At the r2SCAN level, CsTlIn2ICl3 [P1] (P1 chemical order, 45% hetero-pairs) shows an E_form of -1.25 eV atom⁻¹.

At the HSE06 level, TiPtSn [P63/mmc] (in the TiPtAl lattice) shows a density of states within about 0.2 eV of the Fermi energy of 0.529 states/eV per atom.